Calculated properties

compound  symmetry  functional  remark  alloy formation enthalpy from the I-43m parent compounds Na3VTe4 and Na3TaTe4 [meV/atom]
Na9Ta2VTe12  P3m1  r2SCAN+D3(BJ)-ATM  doubtful: the cell and its end members may not have kept one structure  0.941